DFT (PBEsol) predicts that rhombohedral Sr3CaN2H2 (R-3m, rhombohedral) has a Θ_D (elastic) of 386.7 K and a highest zone-center phonon frequency of the computed cell of 764.6 cm⁻¹.
PET-MAD-S 1.6 (machine-learned potential) gives tetragonal SnPb7S2Se4Te2 (I4/mmm, tetragonal) a Θ_D (elastic) of 174.7 K.
DFT (PBEsol) gives monoclinic NbMo5 (C2/m, monoclinic) a Θ_D (elastic) of 456.4 K.
SevenNet-0 (machine-learned potential) gives Co3Si2Ge2 (Cm) a Θ_D (elastic) of 340.9 K.
SevenNet-l3i5+D3(BJ) (machine-learned potential) predicts that rhombohedral Sb2ScAlO6 (R3m, rhombohedral) has a Θ_D (elastic) of 387.6 K.
PET-OMat-S (machine-learned potential) predicts that monoclinic Tl2CSe3 (C2/c, monoclinic) (remark: doubtful: it relaxed to a cell whose proportions differ from the given one's by over 8%) has a Θ_D (elastic) of 78.28 K.
DFT (PBEsol) gives monoclinic Zn2ZrF8 (C2/m, monoclinic) a Θ_D (elastic) of 334.5 K.
DFT (PBEsol) gives NbRhPtCu (I-4m2) a Θ_D (elastic) of 378.4 K.
N12 predicts that trigonal CaMg2S3 (P-3m1, trigonal) has a Θ_D (elastic) of 516.9 K.
DFT (PBEsol) gives orthorhombic IrPdGe2 (Pmn2_1, orthorhombic) a Θ_D (elastic) of 346.1 K.
HSE06 hybrid DFT predicts that monoclinic BeZnCd2SeTe3 (Cm, monoclinic) has a Θ_D (elastic) of 210.7 K.
DFT (PBEsol) gives Cu3AgO4 (Pmmm) a Θ_D (elastic) of 254.9 K.
MACE-MPA-0 (machine-learned potential) predicts that Ni7Li5 (Pmm2) has a Θ_D (elastic) of 377.4 K.
DFT (PBEsol) predicts that orthorhombic ordered Zr0.5Ti1.5N (Amm2, orthorhombic) has a Θ_D (elastic) of 647.3 K.
PET-OMAD-S (machine-learned potential) gives monoclinic Ta2NbVO10 (Pm, monoclinic) a Θ_D (elastic) of 298.2 K.
DFT (PBEsol) predicts that orthorhombic V3CrMn (Cmcm, orthorhombic) has a Θ_D (elastic) of 516.5 K.